| formula | case | method | remark | result |
|---|---|---|---|---|
| Mn-doped polar orthorhombic HfO₂ (Pca2₁) with Mn on 9.38% of cation sites and charge-compensating vacancies on 4.69% of O sites | no applied stress, random alloy modelled by one Hf₂₉Mn₃O₆₁ SQS, single-domain, axis convention: 1 the longest axis, 3 parallel to P on the fluorite-referenced branch | r2SCAN+rVV10 | not checked against measurements; the polar phase is strongly distorted; uncertain, as one strain is very soft | piezoelectric constant d33 1.3 pm/V; piezoelectric constant d31 4.7 pm/V; piezoelectric constant d32 -1.9 pm/V; piezoelectric constant d15 2.1 pm/V; piezoelectric constant d24 13.0 pm/V |
| polar orthorhombic HfO₂ (space group 29) with a cation-site Zr fraction of 25% | no applied stress, random alloy modelled by one Hf₂₄Zr₈O₆₄ SQS, single-domain, axis convention: 1 the longest axis, 3 parallel to P on the fluorite-referenced branch | DFT (LDA) | not checked against measurements | piezoelectric constant d33 -2.8 pm/V; piezoelectric constant d31 -1.2 pm/V; piezoelectric constant d32 -2.0 pm/V; piezoelectric constant d15 -1.7 pm/V; piezoelectric constant d24 7.7 pm/V; piezoelectric constant d33,f of a clamped film (along c) -3.89 pm/V |
| wurtzite ZnO with Li on 16.7% of the cation sites and Y on 16.7% of the cation sites | stress-free, one quasi-random Zn32Li8Y8O48 cell, single domain | r2SCAN+rVV10 | this method missed its lab check | piezoelectric constant d33 22.7 pm/V; piezoelectric constant d31 -10.2 pm/V; piezoelectric constant d15 -11.7 pm/V; piezoelectric constant d33,f of a clamped film (along c) 10.87 pm/V |
| magnesium- and germanium-codoped wurtzite AlN, with 16.7% and 16.7% of cation sites occupied, respectively | zero external stress, random alloy modelled by one Al₃₂Mg₈Ge₈N₄₈ SQS, no domain walls | DFT-HSE06 | the same calculation in r2SCAN+rVV10 missed its lab check | piezoelectric constant d33 5.2 pm/V; piezoelectric constant d31 -2.2 pm/V; piezoelectric constant d15 -3.0 pm/V; piezoelectric constant d33,f of a clamped film (along c) 3.92 pm/V |
| polar orthorhombic (Pca21) ZrO2 with La on 6.25% of the cation sites, Y on 6.25% of the cation sites and compensating vacancies on 3.12% of the O sites | stress-free, one quasi-random Zr28La2Y2O62 cell, single domain, axis 1 the long one and 3 along the polarization as counted from fluorite | r2SCAN+rVV10 | not checked against measurements; the polar phase is strongly distorted; functionals disagree widely | piezoelectric constant d33 0.8 pm/V; piezoelectric constant d33,f of a clamped film (along c) 0.89 pm/V |
| w-ZnO:Ca with Ca at 33.3% of cation sites | zero external stress, random alloy modelled by one Zn₃₂Ca₁₆O₄₈ SQS, no domain walls | DFT-r2SCAN | the same calculation in r2SCAN+rVV10 missed its lab check | piezoelectric constant d33 46.1 pm/V; piezoelectric constant d31 -19.1 pm/V; piezoelectric constant d15 -11.6 pm/V; piezoelectric constant d33,f of a clamped film (along c) 15.26 pm/V |
| w-Ga₀.₇₅Sc₀.₂₅N:Y with Y at 12.5% of cation sites | zero external stress, random alloy modelled by one Ga₃₀Sc₁₂Y₆N₄₈ SQS, no domain walls | DFT (LDA) | the same calculation in r2SCAN+rVV10 missed its lab check | piezoelectric constant d33 24.2 pm/V; piezoelectric constant d31 -9.1 pm/V; piezoelectric constant d15 -3.7 pm/V; piezoelectric constant d33,f of a clamped film (along c) 12.37 pm/V |
| Ba-doped polar orthorhombic Hf₀.₅Zr₀.₅O₂ (Pca2₁) with Ba on 3.12% of cation sites and charge-compensating vacancies on 1.56% of O sites | no applied stress, random alloy modelled by one Zr₁₆Hf₁₅BaO₆₃ SQS, single-domain, axis convention: 1 the longest axis, 3 parallel to P on the fluorite-referenced branch | DFT (LDA) | not checked against measurements | piezoelectric constant d33 -3.2 pm/V; piezoelectric constant d31 -0.8 pm/V; piezoelectric constant d32 -3.3 pm/V; piezoelectric constant d15 -1.9 pm/V; piezoelectric constant d24 7.5 pm/V; piezoelectric constant d33,f of a clamped film (along c) -4.59 pm/V |
| w-AlN:Yb with Yb at 4.17% of cation sites | zero external stress, random alloy modelled by one Al₄₆Yb₂N₄₈ SQS, no domain walls | r2SCAN+rVV10 | this method missed its lab check | piezoelectric constant d33 6.0 pm/V; piezoelectric constant d31 -2.5 pm/V; piezoelectric constant d15 -2.8 pm/V; piezoelectric constant d33,f of a clamped film (along c) 4.45 pm/V |
| zinc- and tin-codoped wurtzite AlN, with 25% and 25% of cation sites occupied, respectively | zero external stress, random alloy modelled by one Al₂₄Zn₁₂Sn₁₂N₄₈ SQS, no domain walls | DFT-HSE06 | the same calculation in r2SCAN+rVV10 missed its lab check | piezoelectric constant d33 5.8 pm/V; piezoelectric constant d31 -2.6 pm/V; piezoelectric constant d15 -4.4 pm/V; piezoelectric constant d33,f of a clamped film (along c) 4.18 pm/V |
| Pca2₁ ZrO₂ with La on 3.12% and Ta on 3.12% of the cation sites | no applied stress, random alloy modelled by one Zr₃₀LaTaO₆₄ SQS, single-domain, axis convention: 1 the longest axis, 3 parallel to P on the fluorite-referenced branch | DFT-r2SCAN | not checked against measurements | piezoelectric constant d33 -2.2 pm/V; piezoelectric constant d31 -5.2 pm/V; piezoelectric constant d32 -2.5 pm/V; piezoelectric constant d15 -4.1 pm/V; piezoelectric constant d24 9.2 pm/V; piezoelectric constant d33,f of a clamped film (along c) -4.46 pm/V |
| Sn-doped polar orthorhombic (Pca2_1) ZrO₂ with Sn on 6.25% of the cation sites and uncompensated vacancies on 3.12% of the O sites | no applied stress, random alloy modelled by one Zr₃₀Sn₂O₆₂ SQS, single-domain, axis convention: 1 the longest axis, 3 parallel to P on the fluorite-referenced branch | DFT (LDA) | not checked against measurements | piezoelectric constant d33 -2.7 pm/V; piezoelectric constant d31 -1.2 pm/V; piezoelectric constant d32 -4.3 pm/V; piezoelectric constant d15 -2.8 pm/V; piezoelectric constant d24 9.4 pm/V; piezoelectric constant d33,f of a clamped film (along c) -4.56 pm/V |
| wurtzite Al0.75Sc0.25N with Hf on 12.5% of the cation sites and compensating vacancies on 4.17% of the cation sites | stress-free, one quasi-random Al28Sc12Hf6N48 cell, single domain | DFT-r2SCAN | the same calculation in r2SCAN+rVV10 missed its lab check | piezoelectric constant d33 26.8 pm/V; piezoelectric constant d31 -8.9 pm/V; piezoelectric constant d15 -1.4 pm/V; piezoelectric constant d33,f of a clamped film (along c) 15.60 pm/V |
| Si-doped polar orthorhombic (Pca2_1) ZrO₂ with Si on 6.25% of cation sites, the dopants filling adjacent cation planes normal to the polar phase's c axis in turn | zero stress, Zr₃₀Si₂O₆₄ supercell, single domain, axis 1 ∥ long axis, axis 3 ∥ P (fluorite reference) | DFT-PBEsol | not checked against measurements | piezoelectric constant d33 -1.6 pm/V; piezoelectric constant d31 -1.7 pm/V; piezoelectric constant d32 -4.4 pm/V; piezoelectric constant d15 -3.1 pm/V; piezoelectric constant d24 11.2 pm/V; piezoelectric constant d33,f of a clamped film (along c) -3.57 pm/V |
| wurtzite Al0.83Sc0.17N with La on 4.17% of the cation sites | stress-free, one quasi-random Al38Sc8La2N48 cell, single domain | DFT-HSE06 | the same calculation in r2SCAN+rVV10 missed its lab check | piezoelectric constant d33 10.0 pm/V; piezoelectric constant d31 -4.0 pm/V; piezoelectric constant d15 -3.9 pm/V; piezoelectric constant d33,f of a clamped film (along c) 6.54 pm/V |
| ZrO₂, polar orthorhombic Pca21 structure, O sublattice 6.25% vacant with no charge compensation | zero stress, Zr₃₂O₆₀ supercell, single domain, axis 1 ∥ long axis, axis 3 ∥ P (fluorite reference) | DFT-r2SCAN | not checked against measurements | piezoelectric constant d33 -5.8 pm/V; piezoelectric constant d31 -1.6 pm/V; piezoelectric constant d32 -2.4 pm/V; piezoelectric constant d15 -2.6 pm/V; piezoelectric constant d24 8.2 pm/V; piezoelectric constant d33,f of a clamped film (along c) -7.23 pm/V |
| calcium- and tin-codoped wurtzite AlN, with 4.17% and 4.17% of cation sites occupied, respectively | zero external stress, random alloy modelled by one Al₄₄Ca₂Sn₂N₄₈ SQS, no domain walls | DFT (LDA) | the same calculation in r2SCAN+rVV10 missed its lab check | piezoelectric constant d33 7.0 pm/V; piezoelectric constant d31 -2.9 pm/V; piezoelectric constant d15 -3.7 pm/V; piezoelectric constant d33,f of a clamped film (along c) 5.00 pm/V |
| magnesium- and silicon-codoped wurtzite AlN, with 25% and 25% of cation sites occupied, respectively | zero external stress, random alloy modelled by one Al₂₄Mg₁₂Si₁₂N₄₈ SQS, no domain walls | DFT-HSE06 | the same calculation in r2SCAN+rVV10 missed its lab check | piezoelectric constant d33 6.0 pm/V; piezoelectric constant d31 -2.4 pm/V; piezoelectric constant d15 -2.6 pm/V; piezoelectric constant d33,f of a clamped film (along c) 4.43 pm/V |
| Pca2_1 Hf₀.₅Zr₀.₅O₂:Al with 6.25% Al on the cation sublattice and 1.56% compensating plus 1.56% uncompensated V_O on the O sublattice | no applied stress, random alloy modelled by one Hf₁₅Zr₁₅Al₂O₆₂ SQS, single-domain, axis convention: 1 the longest axis, 3 parallel to P on the fluorite-referenced branch | r2SCAN+rVV10 | not checked against measurements | piezoelectric constant d33 -3.1 pm/V; piezoelectric constant d31 -5.5 pm/V; piezoelectric constant d32 -1.1 pm/V; piezoelectric constant d15 -9.0 pm/V; piezoelectric constant d24 12.1 pm/V; piezoelectric constant d33,f of a clamped film (along c) -4.68 pm/V |
| wurtzite-type GaN doped with magnesium on 8.33% of the cation sites and oxygen on 8.33% of the anion sites | zero external stress, random alloy modelled by one Ga₄₄Mg₄N₄₄O₄ SQS, no domain walls | DFT-PBEsol | the same calculation in r2SCAN+rVV10 missed its lab check | piezoelectric constant d33 3.4 pm/V; piezoelectric constant d31 -1.7 pm/V; piezoelectric constant d15 -3.7 pm/V; piezoelectric constant d33,f of a clamped film (along c) 2.43 pm/V |
| La-doped wurtzite AlN with La on 16.7% of cation sites, confined to alternate (0001) planes | variable-cell relaxation to zero stress, Al₄₀La₈N₄₈ supercell, single-domain state | DFT (LDA) | the same calculation in r2SCAN+rVV10 missed its lab check | piezoelectric constant d33 6.2 pm/V; piezoelectric constant d31 -3.0 pm/V; piezoelectric constant d15 -10.0 pm/V; piezoelectric constant d33,f of a clamped film (along c) 4.19 pm/V |
| wurtzite AlN with La on 33.3% of the cation sites | stress-free, one quasi-random Al32La16N48 cell, single domain | DFT-HSE06 | the same calculation in r2SCAN+rVV10 missed its lab check | piezoelectric constant d33 9.9 pm/V; piezoelectric constant d31 -5.9 pm/V; piezoelectric constant d15 -17.0 pm/V; piezoelectric constant d33,f of a clamped film (along c) 4.76 pm/V |
| Co-doped polar orthorhombic ZrO₂ (Pca2₁) with Co on 6.25% of cation sites and charge-compensating vacancies on 3.12% of O sites | no applied stress, random alloy modelled by one Zr₃₀Co₂O₆₂ SQS, single-domain, axis convention: 1 the longest axis, 3 parallel to P on the fluorite-referenced branch | r2SCAN+rVV10 | not checked against measurements | piezoelectric constant d33 -1.7 pm/V; piezoelectric constant d31 -2.1 pm/V; piezoelectric constant d32 -3.8 pm/V; piezoelectric constant d15 -2.9 pm/V; piezoelectric constant d24 8.5 pm/V; piezoelectric constant d33,f of a clamped film (along c) -3.59 pm/V |
| polar orthorhombic (Pca21) Hf0.5Zr0.5O2 with Cd on 9.38% of the cation sites and compensating vacancies on 4.69% of the O sites | stress-free, one quasi-random Zr15Hf14Cd3O61 cell, single domain, axis 1 the long one and 3 along the polarization as counted from fluorite | DFT-r2SCAN | not checked against measurements; the polar phase is strongly distorted; a more distorted form of the stress-free polar phase is lower; functionals disagree widely | piezoelectric constant d33 -2.8 pm/V; piezoelectric constant d33,f of a clamped film (along c) -3.32 pm/V |
| w-AlN:B with B at 16.7% of cation sites | zero external stress, random alloy modelled by one Al₄₀B₈N₄₈ SQS, no domain walls | r2SCAN+rVV10 | this method missed its lab check | piezoelectric constant d33 3.9 pm/V; piezoelectric constant d31 -1.6 pm/V; piezoelectric constant d15 -1.0 pm/V; piezoelectric constant d33,f of a clamped film (along c) 2.92 pm/V |
| zinc- and molybdenum-codoped wurtzite GaN, with 12.5% and 4.17% of cation sites occupied, respectively | zero external stress, random alloy modelled by one Ga₄₀Zn₆Mo₂N₄₈ SQS, no domain walls | r2SCAN+rVV10 | this method missed its lab check | piezoelectric constant d33 3.3 pm/V; piezoelectric constant d31 -1.6 pm/V; piezoelectric constant d15 -2.9 pm/V; piezoelectric constant d33,f of a clamped film (along c) 2.36 pm/V |
| wurtzite GaN with Be on 16.7% of the cation sites and Sn on 16.7% of the cation sites | stress-free, one quasi-random Ga32Be8Sn8N48 cell, single domain | DFT-HSE06 | the same calculation in r2SCAN+rVV10 missed its lab check | piezoelectric constant d33 3.2 pm/V; piezoelectric constant d31 -1.5 pm/V; piezoelectric constant d15 -2.6 pm/V; piezoelectric constant d33,f of a clamped film (along c) 2.35 pm/V |
| La-doped wurtzite AlN with La on 8.33% of cation sites, confined to alternate (0001) planes | variable-cell relaxation to zero stress, Al₄₄La₄N₄₈ supercell, single-domain state | DFT-PBEsol | the same calculation in r2SCAN+rVV10 missed its lab check | piezoelectric constant d33 5.8 pm/V; piezoelectric constant d31 -2.7 pm/V; piezoelectric constant d15 -6.0 pm/V; piezoelectric constant d33,f of a clamped film (along c) 4.13 pm/V |
| wurtzite-type Al₀.₇₅Sc₀.₂₅N doped with calcium on 2.08% of the cation sites and oxygen on 2.08% of the anion sites | zero external stress, random alloy modelled by one Al₃₅Sc₁₂CaN₄₇O SQS, no domain walls | DFT-PBEsol | the same calculation in r2SCAN+rVV10 missed its lab check | piezoelectric constant d33 19.7 pm/V; piezoelectric constant d31 -7.3 pm/V; piezoelectric constant d15 -3.3 pm/V; piezoelectric constant d33,f of a clamped film (along c) 11.12 pm/V |
| polar orthorhombic (Pca21) ZrO2 with Se on 1.56% of the anion sites | stress-free, Zr32O63Se cell, single domain, axis 1 the long one and 3 along the polarization as counted from fluorite | DFT-r2SCAN | not checked against measurements | piezoelectric constant d33 -2.1 pm/V; piezoelectric constant d31 -4.0 pm/V; piezoelectric constant d32 -3.3 pm/V; piezoelectric constant d15 -4.1 pm/V; piezoelectric constant d24 9.5 pm/V; piezoelectric constant d33,f of a clamped film (along c) -4.28 pm/V |
| Sr-doped polar orthorhombic ZrO₂ (Pca2₁) with Sr on 9.38% of cation sites and charge-compensating vacancies on 4.69% of O sites | no applied stress, random alloy modelled by one Zr₂₉Sr₃O₆₁ SQS, single-domain, axis convention: 1 the longest axis, 3 parallel to P on the fluorite-referenced branch | DFT-r2SCAN | not checked against measurements | piezoelectric constant d33 -3.0 pm/V; piezoelectric constant d31 1.2 pm/V; piezoelectric constant d32 -3.3 pm/V; piezoelectric constant d15 3.6 pm/V; piezoelectric constant d24 11.2 pm/V; piezoelectric constant d33,f of a clamped film (along c) -3.68 pm/V |
| zinc- and hafnium-codoped wurtzite Al₀.₇₅Sc₀.₂₅N, with 2.08% and 2.08% of cation sites occupied, respectively | zero external stress, random alloy modelled by one Al₃₄Sc₁₂HfZnN₄₈ SQS, no domain walls | DFT-HSE06 | the same calculation in r2SCAN+rVV10 missed its lab check | piezoelectric constant d33 15.3 pm/V; piezoelectric constant d31 -5.7 pm/V; piezoelectric constant d15 -2.6 pm/V; piezoelectric constant d33,f of a clamped film (along c) 9.23 pm/V |